r²SCAN+rVV10 run on Si(100)-(2×1), with one Cl on each dimer atom, etch step (*Si)2(*SiCl)Si• + XeF2(g) → (*Si)2(*SiCl)SiF + XeF(g) (the dangling bond taking F from XeF2), 1.18 nm² cell finished: change in outward dipole moment per cell after the reaction step and removal of any gaseous product, relative to the surface before the step = -0.08 e Å